Calculated properties

CsAuC2 (P4/mmm), (110) surface, 16.7 Å film; PBEsol; calculated band gap: 1.59 eV
cubic Y6In2C (Fm-3m, No. 225); r2SCAN-L; calculated band gap: 0.00 eV
BaSrF2 (R-3m), (11-20) surface, 11.0 Å film; LDA; calculated band gap: 0.00 eV
Ru2PtNiAl4 (P4/mmm), (110) surface, 10.6 Å film; rev-vdW-DF2; calculated band gap: 0.00 eV
orthorhombic Al3BP3As (Pmm2, No. 25); LDA; calculated band gap: 0.49 eV
MoIr5 (C2/m), (010) surface, 3.8 Å film; HSE06; calculated band gap: 0.00 eV
monoclinic Sb5Se5S2 (C2/m, No. 12); LDA; calculated band gap: 0.00 eV
cubic BaSrPdAg (F-43m, No. 216); HSE06; calculated band gap: 0.00 eV
monoclinic TaMo2S6 (Cm, No. 8), sheet, 1 layer thick; HSE06+D3(BJ); calculated band gap: 0.00 eV
trigonal SrMgPt2Si2 (P-3m1, No. 164); HSE06; calculated band gap: 0.00 eV
trigonal MgPb2S2Se (P3m1, No. 156), (11-20) slab, film 6.1 angstroms in thickness; EV93; calculated band gap: 1.06 eV
monoclinic PdGeBi (C2/m, No. 12), (100) slab, film 8.8 angstroms in thickness; HISS; calculated band gap: 0.00 eV